Simulation summary

At the r2SCAN level, Li3(SO4)I [P63mc] shows a crystallographic density Dx of 3.13 g cm⁻³, an energy relative to competing phases of 62 meV atom⁻¹ and an energy of cohesion of 4.09 eV atom⁻¹.
At the r2SCAN+rVV10 level, NaYCl4 [P2/c] shows a net spin moment of 0.00 μ_B/atom.
At the r2SCAN level, NpBi [Fm-3m] shows an E_form of -0.70 eV atom⁻¹.
At the r2SCAN+rVV10 level, GeTaS4 [P3m1] shows an E_form of -0.74 eV atom⁻¹.
According to r2SCAN+rVV10, K2BeZnP2 [Pmmn] has a crystallographic density Dx of 2.68 g cm⁻³, an energy relative to competing phases of 22 meV atom⁻¹ and an energy of cohesion of 2.99 eV atom⁻¹.
At the r2SCAN+rVV10 level, alpha-MgCl2 shows a crystallographic density Dx of 2.38 g cm⁻³, an energy relative to competing phases of -1445 meV atom⁻¹ and an energy of cohesion of 3.71 eV atom⁻¹. As measured, it has a density of 2.325 g/cm³ (hexagonal, observed) and a cohesive energy of 3.54 eV per atom (heats of formation).
At the r2SCAN+rVV10 level, the (001) surface of RhTaF8 [P-1] shows a surface energy σ of 0.11 J/m2.
At the r2SCAN level, Ce2Os2I [P-6m2] shows a computed bandgap of 0.00 eV.
At the vdW-DF-cx level, La2TeI2 [R-3m] shows an E_form of -1.52 eV atom⁻¹.
At the HSE06 level, CuPt-ordered Ga2AsP [R3m] shows a computed smallest valence-to-conduction band separation at the same k-point of 1.75 eV. In experiments on GaP0.5As0.5 (alloy, F-43m), the smallest direct gap is 2.04 eV (polycrystal, 1e+17 carriers per cm³, 300 K, electroreflectance).
According to PBE, RbAu2Ge2 (001) [Cmcm] (different surface termination) has a surface energy σ of 0.35 J/m2.
At the r2SCAN level, Ra2BaTiO5 [Fmmm] shows a mean atomic volume of 18.6 A^3/atom.
According to r2SCAN, CuGaSe2, doped with 10^19 cm⁻³ Zn, grown at 850 °C with anion share 1 and copper share 1 has an acceptor level above the valence band maximum of 0.0408 eV.
According to r2SCAN+rVV10, the (110) surface of half-Heusler LaPtBi [F-43m] has a surface energy σ of 1.10 J/m2.
According to r2SCAN, a 3% tensile-strained H/Si2/H film with a sheet hole concentration of 17×10¹² cm⁻² has a Stark-induced change in the band gap of -6 meV, a gate bias of -2.02 V and a capacitive equivalent thickness of 1.71 nm.
According to r2SCAN, RbNa2VO4 [I-42m] has a frequency of the most intense infrared-active mode of 797 cm⁻¹, an IR intensity of the strongest mode of 1879 km/mol per formula unit, a total IR intensity per unit volume of 28.41 km/mol per Å³ and a maximum phonon frequency ω_max at the Gamma point (no NAC) of 831 cm⁻¹.
At the r2SCAN level, LaNi4In [F-43m] shows a net spin moment of 0.00 μ_B/atom.
According to RPBE, CuAu-type MgIn (110) has an energy of hydrogen adsorption with the revised Perdew–Burke–Ernzerhof (RPBE) functional of 0.32 eV, a RPBE Ead(CO) of -0.22 eV and an E_ads(H) − E_ads(CO) (RPBE) of 0.54 eV.
According to r2SCAN, UOS [P4/nmm] has a crystallographic density Dx of 9.50 g cm⁻³ and an energy of cohesion of 6.55 eV atom⁻¹. Experimentally, UOS (P4/nmm) has a density of 9.644 g/cm³ (tetragonal).
According to r2SCAN+rVV10, BaYAgTe3 [Cmcm] has a crystallographic density Dx of 6.19 g cm⁻³, an energy relative to competing phases of -32 meV atom⁻¹ and an energy of cohesion of 4.37 eV atom⁻¹.
At the HSE06, with the vacuum from r2SCAN+rVV10 level, the (110) surface of chalcopyrite CdGeP2 [I-42d] shows a HSE06-calculated ionization energy (IE) of 5.57 eV and an EA (HSE06) of 3.82 eV. In the lab, CdGeP2 (chalcopyrite, I-42d) shows an electron affinity of 3.98 eV.
At the PBE level, TiN/HfO2 (2.65 nm)/SiO2 (0.5 nm) with 2 N in the oxygen plane and 4 Pt in the contact plane shows a gate voltage at threshold of 0.463 V, a log10 gate leakage of -7.55 A/cm², a channel charge Qch/q of 3.44 10¹²/cm², a Φm,eff of 4.67 eV and a work of separation (WoS) of 3.63 J/m2.
According to r2SCAN, HfO2: polar orthorhombic HfO2 with 3 O removed, in charge state +2, structure 7b65ba has a total energy change from the initial state of -0.40 eV.
According to r2SCAN+rVV10, half-Heusler NbFeSb (110) (non-spin-polarized) has a surface energy σ of 2.39 J/m2.
At the HSE06 level, SrCd2Br6 [C2/m] shows a computed bandgap of 4.12 eV.
At the r2SCAN level, LaPt3B [P4mm] shows a crystallographic density Dx of 14.55 g cm⁻³, an energy relative to competing phases of -46 meV atom⁻¹, an energy of cohesion of 6.41 eV atom⁻¹ and a density of states at the Fermi level of 0.11 per eV per atom.
At the r2SCAN level, Th2Pb2C [P-3m1] shows a mean atomic volume of 26.4 A^3/atom.
According to r2SCAN+rVV10, FeBrCl [P2221] has a crystallographic density Dx of 3.57 g cm⁻³, an energy relative to competing phases of 72 meV atom⁻¹ and an energy of cohesion of 3.43 eV atom⁻¹.
According to r2SCAN, La2C2Cl [Imma] has a computed bandgap of 0.00 eV.
At the PBEsol level, the AlGaAs2-on-GaAs stack (GaAs strain +0%, anion-first sequence) shows a magnitude of the lattice strain in the barrier layer of 0.132 %.
According to r2SCAN, PrZrN2 [R-3m] (remark: 4f levels left out) has a computed bandgap of 0.00 eV.
At the r2SCAN level, RuBe2Si [F-43m] shows a crystallographic density Dx of 5.71 g cm⁻³, an energy of cohesion of 4.75 eV atom⁻¹ and a density of states at the Fermi level of 0.519 per eV per atom.